DFT results

Hf2RuPdP2 (space group Fdd2) by MACE-MPA-0 (machine-learned potential) -> volume 17.7 Å³/atom
NbGaO$_4$ (space group P1, triclinic), P1-type order, 65% pairs of dissimilar atoms by LC-ωPBE -> theoretical band gap 9.73 eV
GeI$_3$ (space group R$\bar{3}$, rhombohedral), biaxial ε$_∥$ = -3%, (10$\bar{1}$0) plane by rev-vdW-DF2 -> theoretical band gap 1.43 eV
Ga$_3$Np (space group P4/mmm, tetragonal), +0.75% uniaxial deformation along [110] by PBEsol+SOC (remark: not the ground state) -> net moment 0.00 μB/atom
NiFe$_3$Mn$_4$ (space group I4/mmm, tetragonal) by GGA-PBEsol -> lowest optical phonon at the zone centre (negative if imaginary) 189.4 cm⁻¹
Ag3Mg2F7 (space group I4/mmm), at 16 GPa by HSE -> onset of strong absorption (10 per μm) 6.663 eV, reflectance at 589 nm 5.007 %, refractive index at 589 nm 1.577, extinction coefficient at 589 nm 0.000, refractive index at 193 nm 1.728, extinction coefficient at 193 nm 0.133
CdB2O4 (space group I4/m), on the lattice of MgB2O4 by r²SCAN+D3(BJ) -> mean electron mass 0.54 m_e
HfCs$_2$F$_4$Cl$_2$ (space group C2/m, monoclinic) by TM (remark: doubtful: it relaxed to a cell whose proportions differ from the given one's by over 8%) -> energy of formation -3.07 eV/atom